Formula, System, Functional, Bader charge of Ir (ground state) [e], "Bader charge of Ir (with the core hole, counting its charge) [e]"
clean Ir(111) surface, "surface Ir atom (bonded to 9 Ir, and to Cl of the adsorbate; 0.1 Å above the adsorbate-free surface's top heavy atom; one of 2 alike) beside intact adsorbed HfCl4, coverage = 0.98/nm2", r2SCAN on r2SCAN+rVV10 geometries, 0.05, -0.10